{"compound": "Zr3Pd2In", "space_group": "No. 123", "method": "r²SCAN", "mean Bader charge (Zr) [e]": 1.28, "mean Bader charge (Pd) [e]": -1.45, "mean Bader charge (In) [e]": -0.94}